DFT results

cubic AlNi (Pm3̄m) ((110)[001] shear superimposed on a constant hydrostatic tensile stress of 2 GPa, other stress components relaxed, stress and strain relative to the hydrostatic state) was studied in DFT-r2SCAN, where its Ni-Al bond length (most elongated bond of this type) under a shear strain of 0% equals 2.487 angstrom, its Ni-Al bond length (most elongated bond of this type) under a shear strain of 1.4% equals 2.504 angstrom, its Ni-Al bond length (most elongated bond of this type) under a shear strain of 3.5% equals 2.531 angstrom, its Ni-Al bond length (most elongated bond of this type) under a shear strain of 7% equals 2.581 angstrom, its Ni-Al bond length (most elongated bond of this type) under a shear strain of 10.5% equals 2.635 angstrom and its Ni-Al bond length (most elongated bond of this type) under a shear strain of 14% equals 2.693 angstrom.